Relaxed structures from a DFT study of interstitial N in Ga7AlAs8 (F-43m)

They can include metastable forms and reference structures, such as a clean host or a free molecule. Learned potentials proposed many of the starting structures, and made any amorphous part.

A periodic cell (Al4As32Ga28N, charge +1, atomic moments summing to 1.2 μB), relaxed in r2SCAN with forces of up to 0.42 eV/Å left:
65
Lattice="0 11.3396 0 -11.3396 0 0 0 0 11.3396" pbc="T T T"
Ga -2.77 2.866 0.003
Ga -2.819 8.514 0.002
Al -11.136 5.894 0.203
As -10.106 3.525 1.174
As -1.475 1.314 1.409
As -7.005 1.353 1.441
As -4.223 4.257 1.419
As -7.027 7.145 1.366
As -9.896 9.911 1.414
As -4.242 9.907 1.411
N -9.934 5.309 1.484
As -1.427 7.164 1.465
Ga -8.586 5.884 2.746
Ga -5.668 2.874 2.831
Ga -2.814 5.682 2.829
Ga -5.63 8.51 2.847
Ga -8.486 11.312 2.832
Ga -0.014 8.576 2.875
Ga -2.884 11.316 2.876
Ga -0.145 2.609 2.996
As -7.179 4.31 4.143
As -9.886 1.351 4.312
As -4.268 1.445 4.265
As -1.407 4.257 4.263
As -4.244 7.076 4.256
As -9.945 7.165 4.294
As -7.069 9.912 4.258
As -1.435 9.959 4.298
Al -5.692 5.655 5.63
Ga -2.823 2.836 5.688
Ga -8.477 2.864 5.652
Ga -11.307 5.674 5.676
Ga -8.479 8.509 5.688
Ga -2.83 8.494 5.676
Ga -5.654 11.338 5.667
Al -0.007 11.338 5.732
As -7.062 1.438 7.068
As -1.392 1.46 7.128
As -9.901 4.256 7.09
As -4.227 4.274 7.09
As -7.059 7.08 7.082
As -1.404 7.081 7.089
As -9.911 9.904 7.084
As -4.233 9.93 7.084
Ga -8.45 11.291 8.436
Ga -2.809 0.008 8.499
Ga -5.611 2.828 8.489
Ga -8.485 5.679 8.495
Ga -11.326 8.498 8.497
Ga -5.62 8.489 8.488
Ga -11.293 2.87 8.557
Ga -2.753 5.65 8.559
As -9.889 1.319 9.85
As -4.2 1.439 9.929
As -7.046 4.263 9.906
As -9.858 7.146 9.899
As -4.211 7.084 9.92
As -7.009 9.95 9.881
As -1.408 9.914 9.911
As -1.248 4.326 10.071
Ga -8.286 2.602 11.152
Ga -5.618 5.674 11.338
Ga -8.434 8.565 11.292
Ga -11.314 11.3 11.333
Al -5.598 11.331 11.323

A periodic cell (Al8As64Ga56N, charge -1), relaxed in r2SCAN:
129
Lattice="-11.3396 0 11.3396 0 11.3396 11.3396 -11.3396 11.3396 0" pbc="T T T"
As -1.399 1.444 1.395
As -4.249 4.257 1.404
As -7.091 7.08 1.403
As -9.937 9.89 1.407
Ga -2.818 0.032 2.815
Ga -8.523 11.322 2.821
As -4.248 1.426 4.246
As -7.083 4.252 4.246
As -1.407 4.258 4.245
As -9.921 7.089 4.246
As -4.251 7.084 4.247
As -7.086 9.92 4.241
As -12.682 10.011 4.228
As -9.904 12.776 4.241
Ga -5.669 0.012 5.665
Ga -8.507 2.841 5.668
Ga -2.825 2.838 5.664
Al -5.667 5.668 5.663
Ga -8.502 8.506 5.665
Ga -14.084 8.688 5.698
Al -11.299 11.386 5.67
As -12.771 7.097 7.046
As -7.089 1.425 7.085
As -9.928 4.258 7.086
As -4.25 4.252 7.082
As -7.082 7.085 7.08
As -1.408 7.08 7.087
As -9.921 9.925 7.08
As -4.247 9.921 7.082
As -15.581 9.987 7.132
As -12.749 12.767 7.09
As -7.087 12.757 7.084
As -9.914 15.597 7.094
Ga -5.672 2.84 8.504
Ga -8.504 5.67 8.502
Ga -11.344 8.492 8.482
Ga -5.668 8.507 8.501
Ga -8.501 11.335 8.499
Ga -2.828 11.324 8.518
Ga -14.177 11.374 8.525
Ga -11.331 14.186 8.502
Ga -14.171 17.004 8.505
As -9.917 1.404 9.91
As -12.741 4.267 9.897
As -7.09 4.257 9.926
As -15.59 7.084 9.898
As -9.919 7.093 9.917
As -4.25 7.088 9.92
As -18.413 9.878 9.877
As -12.756 9.918 9.906
As -7.083 9.925 9.92
As -1.412 9.896 9.934
As -15.607 12.749 9.92
As -9.92 12.753 9.917
As -4.246 12.779 9.9
As -12.757 15.588 9.925
As -7.099 15.596 9.91
As -9.968 18.397 9.962
Ga -14.162 2.853 11.315
Al -11.33 5.67 11.326
Ga -14.174 8.496 11.323
Ga -8.483 8.491 11.344
Al -17.016 11.299 11.309
Ga -11.329 11.317 11.326
Al -5.673 11.387 11.295
Ga -14.169 14.131 11.303
Ga -19.84 14.158 11.333
Ga -8.506 14.187 11.328
Ga -16.992 17.001 11.343
Al -11.408 17.015 11.404
Ga -14.174 19.825 11.364
As -9.902 4.266 12.737
As -12.749 7.084 12.744
As -15.589 9.913 12.747
As -4.231 10.013 12.678
As -18.435 12.706 12.727
As -12.743 12.734 12.739
As -7.094 12.767 12.745
As -15.602 15.499 12.682
As -7.047 7.098 12.772
As -9.908 9.918 12.753
As -9.929 15.589 12.755
As -12.871 18.374 12.867
Ga -5.7 8.691 14.085
Ga -17.034 14.142 14.14
Ga -11.318 2.853 14.158
Ga -14.168 5.672 14.164
Ga -17.01 8.497 14.161
Ga -11.328 8.497 14.169
Ga -14.171 11.333 14.167
Ga -8.529 11.376 14.173
Ga -11.309 14.134 14.166
Ga -5.667 14.177 14.161
Ga -14.248 16.782 14.241
Ga -19.82 17.005 14.176
Ga -8.507 17.004 14.168
Ga -11.369 19.823 14.171
N -15.522 17.239 15.505
As -9.903 7.086 15.585
As -12.75 9.914 15.586
As -7.137 9.989 15.578
As -15.588 12.752 15.583
As -9.924 12.752 15.603
As -18.44 15.549 15.567
As -12.689 15.502 15.599
As -15.914 19.011 15.913
Al -16.784 16.873 16.776
Ga -14.166 8.497 17.006
Ga -17.007 11.342 17.002
Al -11.313 11.301 17.011
Ga -14.145 14.142 17.028
Ga -19.841 14.182 17.003
Ga -22.66 17.008 17.004
Ga -11.345 17.001 16.988
Ga -19.766 19.787 17.018
As -18.347 18.275 18.339
As -9.885 9.879 18.41
As -12.733 12.706 18.43
As -15.572 15.551 18.433
Ga -17.007 14.185 19.836
Ga -11.339 14.159 19.833
Ga -14.179 17.005 19.815
Ga -19.842 17.053 19.837
Ga -22.66 19.835 19.848
Ga -17.022 19.783 19.758
Ga -19.836 22.658 19.832
Ga -17.008 17.007 22.656
Ga -19.851 19.834 22.653
Ga -22.675 22.672 22.673

A periodic cell (Al8As64Ga56N, charge +1), relaxed in r2SCAN:
129
Lattice="-11.3396 0 11.3396 0 11.3396 11.3396 -11.3396 11.3396 0" pbc="T T T"
Ga -5.665 5.665 0.006
As -1.418 1.43 1.418
As -4.252 4.248 1.412
As -7.05 7.163 1.367
As -9.92 9.944 1.418
Ga -8.627 5.916 2.727
Ga -2.855 0.037 2.836
Ga -2.838 5.668 2.836
Ga -11.377 8.579 2.858
As -7.214 4.309 4.131
As -4.28 1.456 4.251
As -1.418 4.255 4.253
As -4.264 7.075 4.252
As -9.978 7.165 4.297
As -7.085 9.936 4.252
As -12.781 9.988 4.278
As -9.922 12.765 4.256
Ga -8.509 2.864 5.648
Al -5.713 5.657 5.628
Ga -5.666 0.015 5.67
Ga -2.843 2.854 5.68
Ga -11.336 5.67 5.686
Ga -14.171 8.523 5.666
Ga -8.491 8.519 5.677
Ga -2.851 8.473 5.69
Al -11.341 11.379 5.689
Ga -11.336 17.004 5.675
As -7.074 1.454 7.069
As -9.927 4.25 7.091
As -4.24 4.282 7.095
As -12.767 7.088 7.083
As -7.087 7.076 7.075
As -1.403 7.079 7.102
As -15.586 9.937 7.09
As -9.937 9.909 7.065
As -4.248 9.922 7.089
As -12.753 12.795 7.112
As -7.081 12.754 7.081
As -9.91 15.591 7.089
Ga -8.471 11.269 8.447
Ga -8.493 0.037 8.491
Ga -11.348 2.835 8.511
Ga -14.177 5.669 8.506
Ga -8.498 5.667 8.503
Ga -17.008 8.522 8.504
Ga -11.334 8.491 8.498
Ga -5.644 8.471 8.487
Ga -14.167 11.359 8.509
Ga -16.986 14.195 8.504
Ga -11.325 14.205 8.538
Ga -14.102 16.998 8.568
As -9.934 12.637 9.841
As -9.919 1.428 9.921
As -12.757 4.262 9.924
As -7.078 4.255 9.924
As -15.602 7.085 9.918
As -9.919 7.079 9.917
As -4.231 7.076 9.932
As -12.768 9.9 9.91
As -7.068 9.882 9.902
As -1.419 9.941 9.92
As -18.387 9.988 9.903
As -15.548 12.801 9.934
As -4.26 12.756 9.925
As -7.085 15.596 9.91
As -9.882 18.507 9.879
As -12.587 15.654 10.077
Ga -8.356 13.937 11.15
Ga -11.34 0.015 11.339
Ga -8.5 2.843 11.341
Al -11.335 5.67 11.34
Ga -14.179 8.489 11.342
Ga -8.488 8.48 11.33
Ga -2.841 8.529 11.334
Ga -19.817 8.583 11.299
Ga -11.331 11.274 11.337
Al -5.639 11.288 11.311
Al -16.976 11.383 11.339
Ga -16.996 17.004 11.343
Ga -14.117 14.214 11.356
Al -11.145 17.241 11.507
As -15.596 9.917 12.743
As -12.794 12.662 12.748
As -9.933 14.857 12.749
N -9.924 16.631 12.741
As -9.92 4.257 12.756
As -12.759 7.076 12.755
As -7.075 7.077 12.762
As -9.917 9.878 12.761
As -4.245 9.924 12.77
As -7.034 12.665 12.775
As -18.416 12.768 12.753
As -15.577 15.591 12.766
As -12.784 18.5 12.784
Ga -11.335 2.843 14.175
Ga -16.995 8.523 14.186
Ga -11.349 8.479 14.188
Ga -14.205 11.281 14.206
Ga -8.5 11.277 14.179
Ga -19.839 11.358 14.173
Ga -17.005 14.175 14.179
Ga -5.705 14.208 14.163
Ga -19.84 17.003 14.176
Ga -14.166 17.022 14.163
Ga -16.994 19.833 14.175
Ga -11.48 13.94 14.373
As -9.916 7.077 15.601
As -12.767 9.884 15.614
As -7.067 9.902 15.608
As -15.585 12.757 15.595
As -18.416 15.598 15.594
As -12.76 15.597 15.603
As -15.577 18.425 15.598
As -9.892 12.641 15.679
Ga -17 11.341 17.01
Ga -19.835 14.175 17.002
Ga -14.18 14.173 17.024
Al -17.002 17.015 17.006
Ga -19.841 19.834 17.02
Al -11.364 11.278 17.06
As -9.9 9.921 18.443
As -12.755 12.754 18.428
As -15.593 15.599 18.425
As -18.411 18.426 18.43
Ga -11.343 8.531 19.836
Ga -14.179 11.35 19.844
Ga -16.999 14.172 19.833
Ga -19.85 17.024 19.835
Ga -14.171 14.174 22.67

A periodic cell (Al8As64Ga56N, atomic moments summing to 0.6 μB), relaxed in r2SCAN:
129
Lattice="-11.3396 0 11.3396 0 11.3396 11.3396 -11.3396 11.3396 0" pbc="T T T"
Ga -5.666 5.668 0.01
As -1.414 1.417 1.423
As -4.248 4.247 1.414
As -7.044 7.159 1.382
As -9.919 9.937 1.423
Ga -8.619 5.896 2.723
Ga -2.856 0.031 2.847
Ga -2.835 5.664 2.84
Ga -11.336 14.176 2.842
Ga -11.373 8.569 2.87
As -7.212 4.31 4.127
As -4.279 1.454 4.26
As -1.416 4.251 4.262
As -4.263 7.067 4.258
As -9.956 7.165 4.299
As -7.081 9.925 4.258
As -12.774 9.987 4.286
As -9.921 12.758 4.261
Al -5.717 5.641 5.624
Ga -5.667 0.006 5.672
Ga -11.327 5.667 5.668
Ga -14.169 8.519 5.67
Ga -8.494 8.516 5.688
Ga -2.843 8.465 5.693
Ga -5.662 11.335 5.676
Al -11.341 11.378 5.704
Ga -14.178 14.185 5.691
Ga -8.494 14.167 5.674
Ga -11.331 16.999 5.684
As -7.082 1.452 7.06
As -9.925 4.247 7.09
As -4.244 4.28 7.096
As -12.761 7.079 7.077
As -7.081 7.07 7.078
As -1.405 7.069 7.11
As -15.585 9.932 7.093
As -9.933 9.906 7.072
As -4.247 9.913 7.092
As -7.082 12.743 7.092
As -12.745 12.799 7.131
As -9.909 15.584 7.1
Ga -8.493 0.029 8.484
Ga -8.499 5.665 8.503
Ga -17.007 8.518 8.508
Ga -11.336 8.485 8.499
Ga -5.647 8.468 8.497
Ga -8.482 11.264 8.464
Ga -14.165 11.352 8.514
Ga -16.99 14.184 8.499
Ga -8.508 17.017 8.511
Ga -11.315 14.201 8.57
Ga -14.103 16.976 8.576
As -9.918 1.42 9.922
As -12.757 4.252 9.923
As -7.077 4.252 9.923
As -15.598 7.079 9.916
As -9.922 7.072 9.924
As -4.231 7.07 9.933
As -12.762 9.897 9.915
As -7.064 9.884 9.914
As -1.419 9.927 9.92
As -18.393 9.984 9.903
As -9.908 12.642 9.862
As -4.255 12.749 9.925
As -15.551 12.799 9.932
As -7.084 15.589 9.925
As -9.885 18.493 9.896
As -12.593 15.664 10.088
Ga -8.355 13.945 11.202
Ga -11.338 0.003 11.339
Al -11.335 5.658 11.343
Ga -14.178 8.486 11.341
Ga -8.49 8.48 11.334
Ga -2.842 8.521 11.343
Ga -19.81 8.569 11.307
Ga -11.334 11.284 11.344
Al -5.631 11.286 11.328
Al -16.976 11.376 11.336
Ga -19.837 14.176 11.341
Ga -2.83 14.166 11.336
Ga -16.996 17 11.347
Ga -14.113 14.201 11.363
Al -11.142 17.234 11.547
As -10.059 14.886 12.618
As -15.611 9.9 12.744
As -9.917 4.249 12.761
As -12.755 7.072 12.756
As -7.076 7.074 12.766
As -9.915 9.88 12.765
As -4.24 9.916 12.773
As -12.827 12.634 12.766
As -7.018 12.662 12.773
As -18.417 12.76 12.755
As -15.581 15.585 12.77
N -9.93 16.679 12.796
As -12.79 18.501 12.793
Ga -16.995 8.511 14.184
Ga -11.346 8.479 14.19
Ga -19.836 11.347 14.179
Ga -14.221 11.258 14.197
Ga -8.499 11.293 14.18
Ga -17.005 14.168 14.184
Ga -5.703 14.203 14.167
Ga -19.836 16.998 14.183
Ga -14.166 17.017 14.17
Ga -16.994 19.83 14.182
Ga -11.48 13.932 14.312
As -9.914 7.074 15.604
As -12.768 9.882 15.616
As -7.073 9.901 15.606
As -15.585 12.744 15.596
As -18.415 15.59 15.603
As -12.748 15.586 15.587
As -15.58 18.42 15.607
As -9.908 12.662 15.66
Al -11.352 11.284 17.048
Ga -14.171 14.171 17.012
Ga -8.513 14.203 16.975
Al -17.001 17.008 17.017
Ga -19.837 19.83 17.025
As -9.907 9.914 18.441
As -12.753 12.749 18.423
As -15.588 15.586 18.428
As -18.411 18.42 18.437
Ga -11.334 8.516 19.841
Ga -14.173 11.342 19.844
Ga -17.003 14.169 19.843
Ga -11.344 14.168 19.847
Ga -14.173 17.005 19.843

A periodic cell (Al8As64Ga56N, charge -1), relaxed in r2SCAN with forces of up to 0.15 eV/Å left:
129
Lattice="-11.3396 0 11.3396 0 11.3396 11.3396 -11.3396 11.3396 0" pbc="T T T"
Ga -5.658 5.658 0
As -1.401 1.403 1.399
As -4.245 4.242 1.42
As -7.079 7.08 1.413
As -9.918 9.917 1.418
Ga -8.489 5.667 2.848
Ga -8.503 11.332 2.849
Ga -11.329 8.503 2.854
As -1.346 4.258 4.148
As -4.259 1.352 4.17
As -7.093 4.229 4.221
As -4.225 7.105 4.192
As -9.93 12.759 4.246
As -9.904 7.096 4.259
As -12.753 9.932 4.254
As -7.092 9.913 4.252
Ga -2.9 2.914 5.443
Al -5.425 5.449 5.524
Ga -5.655 0.002 5.657
Ga -8.48 2.836 5.667
Ga -11.32 5.665 5.663
Ga -0.015 5.65 5.66
Ga -14.164 8.504 5.667
Ga -8.492 8.505 5.719
Ga -2.84 8.476 5.663
Ga -5.663 11.324 5.663
Al -11.401 11.409 5.68
Ga -8.503 14.165 5.667
N -4.107 4.238 5.908
As -7.003 7.01 6.936
As -12.871 12.871 7.031
As -7.053 1.421 7.096
As -9.902 4.249 7.084
As -1.447 7.036 7.102
As -12.744 7.081 7.083
As -15.588 9.92 7.081
As -4.251 9.9 7.082
As -9.964 9.965 7.06
As -7.083 12.744 7.084
As -9.925 15.586 7.079
As -4.585 4.576 7.67
Ga -8.415 5.68 8.44
Ga -5.681 8.424 8.45
Ga -11.327 2.833 8.494
Ga -11.322 8.514 8.491
Ga -0.012 8.475 8.489
Ga -19.827 11.335 8.495
Ga -8.514 11.324 8.496
Ga -2.831 11.323 8.492
Ga -14.167 11.361 8.479
Ga -11.364 14.169 8.481
Ga -8.504 17.003 8.497
Ga -17.035 14.077 8.677
Ga -14.107 17.043 8.708
As -9.906 1.416 9.917
As -12.744 4.246 9.917
As -15.586 7.081 9.914
As -9.877 7.078 9.864
As -18.416 9.917 9.927
As -12.753 9.933 9.899
As -7.074 9.889 9.875
As -1.412 9.909 9.919
As -4.242 12.746 9.91
As -9.931 12.76 9.902
As -7.082 15.588 9.913
As -9.917 18.419 9.921
As -7.122 4.242 9.98
As -4.24 7.149 10.009
As -15.561 12.678 10.002
As -12.679 15.569 10.006
Al -11.305 5.682 11.291
Ga -14.168 8.517 11.321
Ga -8.496 8.498 11.312
Ga -11.333 11.337 11.328
Al -5.674 11.315 11.298
Ga -8.512 14.172 11.327
Al -17.007 11.307 11.38
Ga -19.858 14.181 11.367
Ga -14.157 14.159 11.365
Ga -17.009 17.014 11.357
Al -11.299 17.014 11.383
Ga -14.17 19.876 11.385
As -9.918 4.267 12.735
As -12.723 7.099 12.701
As -9.914 9.914 12.739
As -7.096 12.725 12.709
As -7.094 7.091 12.765
As -15.586 9.908 12.767
As -4.266 9.93 12.751
As -18.432 12.747 12.765
As -12.736 12.74 12.775
As -15.588 15.585 12.763
As -9.901 15.591 12.775
As -12.746 18.43 12.771
Ga -11.298 2.837 14.124
Ga -14.136 5.696 14.134
Ga -2.83 11.309 14.139
Ga -5.696 14.14 14.146
Ga -17.002 8.503 14.174
Ga -11.333 8.5 14.161
Ga -14.159 11.317 14.185
Ga -8.498 11.33 14.16
Ga -17.008 14.165 14.177
Ga -11.316 14.165 14.185
Ga -19.846 17.004 14.179
Ga -14.167 17.004 14.177
Ga -17.006 19.846 14.175
As -9.927 7.083 15.596
As -12.74 9.902 15.606
As -7.086 9.919 15.596
As -15.582 12.747 15.59
As -9.898 12.743 15.599
As -18.421 15.588 15.598
As -12.746 15.584 15.592
As -15.586 18.426 15.592
Ga -8.512 8.505 17.007
Al -11.326 11.332 17.003
Ga -14.166 14.166 17.01
Al -17.006 17.012 17.005
As -9.927 9.915 18.433
As -12.745 12.744 18.42
As -15.59 15.592 18.415
As -18.427 18.425 18.42
Ga -17.001 14.167 19.836
Ga -14.164 17.001 19.837
Ga -17.005 19.841 19.839
Ga -14.17 14.17 22.675
Ga -19.838 19.837 22.676
Ga -22.666 22.669 22.661

A periodic cell (Al4As32Ga28N, charge -1), relaxed in r2SCAN with forces of up to 0.27 eV/Å left:
65
Lattice="0 11.3396 0 -11.3396 0 0 0 0 11.3396" pbc="T T T"
Ga -8.536 8.528 0.011
Al -10.894 6.241 1.049
As -1.763 7.201 1.251
As -7.104 1.407 1.388
As -1.421 1.438 1.403
As -4.252 4.251 1.402
As -7.088 7.061 1.438
As -4.285 9.936 1.396
As -9.961 10.033 1.368
As -9.791 4.148 1.507
Ga -0.311 8.681 2.54
N -10.628 7.09 2.693
Ga -8.536 0.037 2.83
Ga -5.586 2.738 2.78
Ga -2.892 5.724 2.831
Ga -5.674 8.499 2.826
Ga -2.784 11.292 2.809
Ga -11.333 2.818 2.859
Ga -8.193 5.386 2.901
As -4.204 1.35 4.213
As -1.421 4.292 4.219
As -9.703 6.733 4.224
As -7.102 9.938 4.217
As -9.938 1.402 4.307
As -4.304 7.084 4.301
As -1.412 9.906 4.296
As -6.877 4.055 4.362
Ga -2.834 2.841 5.612
Ga -8.554 8.485 5.553
Ga -5.67 11.332 5.642
Ga -8.505 2.808 5.721
Ga -11.316 5.624 5.707
Ga -2.84 8.474 5.686
Al -11.336 11.315 5.721
Al -5.65 5.643 5.75
As -7.199 7.054 7.047
As -7.081 1.373 7.104
As -1.432 1.44 7.058
As -9.931 4.22 7.143
As -4.202 4.228 7.112
As -1.402 7.064 7.101
As -9.935 9.841 7.091
As -4.283 9.902 7.069
Ga -2.864 0.025 8.45
Ga -5.766 8.479 8.427
Ga -5.662 2.824 8.496
Ga -8.513 11.284 8.489
Ga -0.092 2.878 8.55
Ga -2.746 5.585 8.565
Ga -8.577 5.678 8.593
Ga -0.007 8.451 8.583
As -9.936 1.417 9.841
As -4.343 7.048 9.786
As -4.254 1.415 9.921
As -7.087 4.248 9.915
As -7.086 9.908 9.928
As -1.448 9.966 9.879
As -1.257 4.378 10.075
As -10.015 7.021 10.111
Ga -3.037 8.577 11.126
Al -5.684 0.008 11.329
Ga -0.006 0.069 11.286
Ga -8.509 2.797 11.272
Ga -2.789 2.899 11.262
Ga -5.672 5.679 11.336

A periodic cell (Al4As32Ga28N, charge +1), relaxed in r2SCAN with forces of up to 0.27 eV/Å left:
65
Lattice="0 11.3396 0 -11.3396 0 0 0 0 11.3396" pbc="T T T"
Al -5.681 0.037 0.01
Ga -2.864 2.864 0.017
Al -0.001 5.697 0.017
Ga -8.505 8.533 0.01
Ga -2.849 8.517 0.014
Ga -0.043 0.011 0.061
As -7.087 1.49 1.388
As -1.424 1.479 1.448
As -9.924 4.277 1.414
As -4.258 4.3 1.416
As -7.089 7.1 1.409
As -1.416 7.112 1.423
As -9.919 9.941 1.409
As -4.251 9.96 1.415
Ga -8.483 0.022 2.769
Ga -2.84 0.042 2.837
Ga -5.67 2.889 2.829
Ga -8.509 5.69 2.823
Ga -5.647 8.513 2.812
Ga -0.021 8.561 2.817
Ga -11.326 2.893 2.867
Ga -2.79 5.698 2.878
As -9.948 1.353 4.201
As -4.23 1.486 4.248
As -9.877 7.198 4.185
As -1.438 9.948 4.249
As -7.04 9.987 4.196
As -7.096 4.287 4.266
As -4.253 7.103 4.257
As -1.301 4.338 4.365
Ga -8.348 2.626 5.525
Ga -5.604 0.007 5.64
Ga -8.457 8.594 5.615
Ga -2.802 2.897 5.673
Al -5.663 5.694 5.678
Ga -2.851 8.532 5.666
Al -0.01 11.323 5.681
Ga -11.23 5.959 5.764
N -9.834 5.361 6.985
As -7.02 7.207 7.032
As -7.014 1.349 7.106
As -1.48 1.37 7.08
As -9.915 3.596 7.119
As -4.253 4.277 7.084
As -1.46 7.179 7.136
As -9.919 9.931 7.083
As -4.247 9.938 7.08
Ga -8.621 5.981 8.365
Ga -2.901 0.018 8.54
Ga -5.696 2.893 8.497
Ga -2.852 5.698 8.498
Ga -5.654 8.56 8.522
Ga -0.034 8.589 8.539
Ga -8.508 11.328 8.504
Ga -0.18 2.685 8.681
As -7.216 4.34 9.786
As -4.293 1.468 9.931
As -1.446 4.297 9.948
As -4.26 7.11 9.92
As -7.085 9.947 9.939
As -9.918 1.363 9.982
As -9.979 7.177 9.966
As -1.46 9.976 9.957
Ga -8.511 2.898 11.3
Ga -5.719 5.689 11.283

A periodic cell (Al4As32Ga28N, charge +1), relaxed in HSE06 with forces of up to 0.43 eV/Å left:
65
Lattice="0 11.3396 0 -11.3396 0 0 0 0 11.3396" pbc="T T T"
Ga -2.772 2.874 -0.001
Ga -5.633 5.665 0.002
Al -11.123 5.897 0.171
As -7.032 1.351 1.44
As -1.433 1.351 1.399
As -9.925 3.524 1.425
As -4.221 4.255 1.415
N -9.906 5.295 1.405
As -7.014 7.153 1.371
As -1.426 7.151 1.44
As -9.897 9.895 1.412
As -4.234 9.929 1.414
Ga -8.605 5.915 2.723
Ga -5.676 2.87 2.816
Ga -2.817 5.686 2.819
Ga -8.484 11.286 2.838
Ga -5.624 8.512 2.851
Ga -0.024 8.556 2.865
Ga -2.863 11.334 2.868
Ga -0.139 2.622 3.057
As -7.196 4.299 4.116
As -9.879 1.309 4.336
As -4.261 1.453 4.25
As -1.421 4.271 4.277
As -4.242 7.063 4.263
As -9.954 7.151 4.298
As -7.054 9.908 4.27
As -1.432 9.951 4.288
Ga -8.485 2.86 5.641
Al -5.703 5.643 5.62
Ga -5.648 0.011 5.668
Ga -2.837 2.842 5.693
Ga -11.315 5.669 5.691
Ga -8.483 8.504 5.688
Ga -2.835 8.492 5.676
Al -0.018 11.315 5.741
As -7.058 1.449 7.061
As -1.4 1.451 7.118
As -9.893 4.25 7.086
As -4.223 4.287 7.094
As -7.051 7.076 7.071
As -1.404 7.081 7.09
As -9.9 9.906 7.083
As -4.23 9.933 7.085
Ga -8.453 11.312 8.437
Ga -2.821 0.018 8.507
Ga -5.626 2.849 8.491
Ga -11.309 2.867 8.532
Ga -8.488 5.686 8.483
Ga -11.331 8.513 8.489
Ga -5.626 8.488 8.486
Ga -2.736 5.652 8.568
As -9.925 1.317 9.845
As -4.209 1.452 9.931
As -7.058 4.272 9.9
As -4.219 7.069 9.916
As -9.869 7.151 9.869
As -1.417 9.912 9.908
As -7.017 9.953 9.878
As -1.227 4.305 10.079
Ga -8.336 2.617 11.138
Ga -2.836 8.511 11.338
Ga -8.443 8.55 11.282
Ga -11.319 11.286 11.334
Al -5.609 11.337 11.319

A periodic cell (Al4As32Ga28N, net moment 1 μB), relaxed in HSE06 with forces of up to 0.30 eV/Å left:
65
Lattice="0 11.3396 0 -11.3396 0 0 0 0 11.3396" pbc="T T T"
Ga -2.756 2.861 0.004
Ga -5.633 5.665 0.006
Ga -11.321 11.303 0.002
Al -11.119 5.899 0.209
As -10.064 3.555 1.251
As -7.002 1.347 1.432
As -1.473 1.313 1.425
As -4.216 4.249 1.417
As -7.014 7.149 1.379
As -1.433 7.167 1.449
As -9.894 9.902 1.416
As -4.246 9.902 1.414
N -9.916 5.343 1.461
Ga -8.6 5.896 2.72
Ga -5.674 2.872 2.829
Ga -2.811 5.682 2.825
Ga -5.633 8.504 2.847
Ga -8.484 11.311 2.837
Ga -0.019 8.561 2.876
Ga -2.889 11.308 2.858
Ga -0.121 2.608 2.976
As -7.188 4.318 4.125
As -1.393 4.253 4.246
As -9.892 1.334 4.326
As -4.253 1.451 4.258
As -4.241 7.066 4.266
As -9.936 7.161 4.298
As -7.056 9.917 4.265
As -1.437 9.957 4.295
Ga -8.483 2.865 5.635
Al -5.7 5.641 5.625
Ga -5.649 0.014 5.67
Ga -2.816 2.849 5.683
Ga -11.307 5.666 5.673
Ga -8.476 8.508 5.69
Ga -2.824 8.485 5.683
Al -0.006 11.327 5.735
As -7.068 1.444 7.064
As -1.389 1.46 7.122
As -9.896 4.249 7.091
As -4.223 4.28 7.087
As -7.049 7.077 7.08
As -1.397 7.067 7.093
As -9.903 9.902 7.078
As -4.225 9.933 7.083
Ga -8.466 11.303 8.439
Ga -2.814 0.021 8.505
Ga -5.628 2.844 8.489
Ga -8.485 5.678 8.494
Ga -11.326 8.507 8.49
Ga -5.624 8.491 8.491
Ga -11.304 2.872 8.561
Ga -2.745 5.637 8.565
As -9.899 1.322 9.853
As -4.206 1.452 9.931
As -7.054 4.258 9.91
As -9.873 7.141 9.879
As -4.219 7.066 9.915
As -7.022 9.948 9.883
As -1.409 9.917 9.909
As -1.236 4.335 10.083
Ga -8.332 2.619 11.184
Ga -8.443 8.541 11.291
Ga -2.834 8.512 11.333
Al -5.598 11.326 11.321

A periodic cell (Al4As32Ga28N, charge -1), relaxed in HSE06 with forces of up to 0.25 eV/Å left:
65
Lattice="0 11.3396 0 -11.3396 0 0 0 0 11.3396" pbc="T T T"
Ga -2.843 8.457 0.001
Al -0.079 5.662 0.057
As -4.278 4.15 1.335
As -4.233 9.98 1.328
As -7.12 1.368 1.378
As -1.402 1.405 1.383
As -9.927 4.246 1.394
As -7.059 7.078 1.417
As -9.937 9.878 1.41
As -1.546 7.017 1.524
Ga -5.714 8.669 2.737
Ga -8.558 0.002 2.828
Ga -2.832 0.012 2.811
Ga -11.304 2.794 2.819
Ga -5.711 2.793 2.793
Ga -8.499 5.652 2.823
Ga -0.023 8.454 2.824
Ga -2.921 5.428 2.899
As -4.254 1.415 4.238
As -7.126 4.195 4.223
N -4.198 5.868 4.165
As -9.912 7.07 4.245
As -7.148 9.971 4.24
As -1.349 9.979 4.213
As -9.927 1.404 4.259
As -1.356 4.153 4.257
As -4.587 7.647 4.567
Al -5.457 5.504 5.434
Ga -11.337 5.644 5.648
Ga -5.68 0.009 5.659
Ga -8.52 2.829 5.665
Ga -2.812 2.796 5.692
Ga -8.434 8.429 5.679
Ga -2.756 8.665 5.692
Al -11.299 11.323 5.681
As -7.024 6.91 7.001
As -1.434 7.079 7.042
As -7.106 1.41 7.085
As -1.4 1.365 7.102
As -4.243 4.197 7.105
As -9.924 4.25 7.091
As -9.897 9.864 7.069
As -4.26 9.97 7.122
Ga -5.696 8.426 8.409
Ga -2.851 0 8.537
Ga -11.336 2.823 8.49
Ga -5.686 2.831 8.5
Ga -8.522 5.707 8.502
Ga -2.842 5.652 8.478
Ga -0.003 8.469 8.49
Ga -8.508 11.302 8.491
As -9.931 1.388 9.905
As -4.281 1.405 9.905
As -7.114 4.25 9.906
As -1.415 4.243 9.905
As -4.263 7.07 9.892
As -7.086 9.86 9.874
As -1.427 9.881 9.917
As -9.982 7.054 9.965
Ga -8.515 2.82 11.315
Ga -2.839 2.792 11.284
Ga -5.667 5.644 11.316
Ga -8.506 8.469 11.325
Al -5.702 11.322 11.276
Ga -0.001 11.297 11.323
